First-principles data

r²SCAN gives HfZr2B6 in P6/mmm a worst-axis ρ0λ of 23.9 ×10⁻¹⁶ Ω m².
r2SCAN+rVV10 predicts that monoclinic C18H12N2NiS2 in P2_1/c, No. 14 has an E_f of 0.00 eV atom⁻¹.